t-HfO2 (112) slab in vacuum (P42/nmc, 8 cation layers), Miller indices refer to a 3.6 × 3.6 × 5.2 Å cell, 3 O per 36 Å² cell on each surface replaced by 2 F each
functional: r2SCAN+rVV10
remark: not checked against measurements; it may have no barrier to the lower form; only metastable
longitudinal surface stress along the 5.04 Å edge of the surface cell (negative if compressive): -0.12 N/m
surface stress in the in-plane direction orthogonal to the 5.04 Å edge of the surface cell (positive values tensile): -1.09 N/m
magnitude of the surface stress fxy (x along the 5.04 Å cell edge): 0.18 N/m